DFT results

tetragonal ZnBe3O4 (zinc beryllium oxide) (I-42m) by r²SCAN → 298 K rms displacement ⟨u_c²⟩^(1/2) of zinc atoms 0.069 Å, Zn RMS displacement ⊥ c at 298 K 0.064 Å, 298 K rms displacement ⟨u_c²⟩^(1/2) of beryllium atoms 0.069 Å, Be RMS displacement ⊥ c at 298 K 0.069 Å, 298 K rms displacement ⟨u_c²⟩^(1/2) of oxygen atoms 0.063 Å, O RMS displacement ⊥ c at 298 K 0.061 Å
β-AlGaO3 by r²SCAN → rms displacement of Ga along the a axis at 298 K 0.063 Å, rms displacement of Ga along the b axis at 298 K 0.058 Å, 298 K rms displacement ⟨u_c²⟩^(1/2) of gallium atoms 0.057 Å, rms displacement of Al along the a axis at 298 K 0.060 Å, rms displacement of Al along the b axis at 298 K 0.059 Å, 298 K rms displacement ⟨u_c²⟩^(1/2) of aluminum atoms 0.064 Å
tetragonal Ca2Sr2SbAsO (I4mm) by r²SCAN+rVV10 → 298 K rms displacement ⟨u_c²⟩^(1/2) of strontium atoms 0.102 Å, Sr RMS displacement ⊥ c at 298 K 0.103 Å, 298 K rms displacement ⟨u_c²⟩^(1/2) of calcium atoms 0.102 Å, Ca RMS displacement ⊥ c at 298 K 0.085 Å, 298 K rms displacement ⟨u_c²⟩^(1/2) of antimony atoms 0.084 Å, Sb RMS displacement ⊥ c at 298 K 0.086 Å
monoclinic FeP2O7 (P2_1/m) by r²SCAN+U → rms displacement of Fe along the a axis at 298 K 0.090 Å, rms displacement of Fe along the b axis at 298 K 0.094 Å, 298 K rms displacement ⟨u_c²⟩^(1/2) of iron atoms 0.089 Å, rms displacement of P along the a axis at 298 K 0.078 Å, rms displacement of P along the b axis at 298 K 0.094 Å, 298 K rms displacement ⟨u_c²⟩^(1/2) of phosphorus atoms 0.081 Å
monoclinic Ag2AlTe3 (silver aluminum telluride) (Cc) by r²SCAN+rVV10 → rms displacement of Te along the a axis at 298 K 0.144 Å, rms displacement of Te along the b axis at 298 K 0.143 Å, 298 K rms displacement ⟨u_c²⟩^(1/2) of tellurium atoms 0.147 Å
CoTe6O13 (P-1) by r²SCAN+U → rms displacement of O along the a axis at 298 K 0.106 Å, rms displacement of O along the b axis at 298 K 0.106 Å, 298 K rms displacement ⟨u_c²⟩^(1/2) of oxygen atoms 0.107 Å
orthorhombic Al2SrSiO3N2 (P2_12_12_1) by r²SCAN → rms displacement of N along the a axis at 298 K 0.066 Å, rms displacement of N along the b axis at 298 K 0.067 Å, 298 K rms displacement ⟨u_c²⟩^(1/2) of nitrogen atoms 0.095 Å
monoclinic La5Ta2O12 (lanthanum tantalum oxide) (C2/m) by r²SCAN → rms displacement of La along the a axis at 298 K 0.068 Å, rms displacement of La along the b axis at 298 K 0.070 Å, 298 K rms displacement ⟨u_c²⟩^(1/2) of lanthanum atoms 0.069 Å, rms displacement of Ta along the a axis at 298 K 0.059 Å, rms displacement of Ta along the b axis at 298 K 0.065 Å, 298 K rms displacement ⟨u_c²⟩^(1/2) of tantalum atoms 0.069 Å
GeSi2S6 (C2/c) by r²SCAN → rms displacement of S along the a axis at 298 K 0.119 Å, rms displacement of S along the b axis at 298 K 0.124 Å, 298 K rms displacement ⟨u_c²⟩^(1/2) of sulfur atoms 0.116 Å
rhombohedral CeCrB2O6 (R-3) by r²SCAN+U → 298 K rms displacement ⟨u_c²⟩^(1/2) of oxygen atoms 0.101 Å, O RMS displacement ⊥ c at 298 K 0.081 Å
orthorhombic VRhAs (vanadium rhodium arsenide) (Pnma) by r²SCAN → rms displacement of As along the a axis at 298 K 0.066 Å, rms displacement of As along the b axis at 298 K 0.062 Å, 298 K rms displacement ⟨u_c²⟩^(1/2) of arsenic atoms 0.061 Å
Ge3Si2O(PO4)6 (P-31c) by r²SCAN → 298 K rms displacement ⟨u_c²⟩^(1/2) of oxygen atoms 0.103 Å, O RMS displacement ⊥ c at 298 K 0.096 Å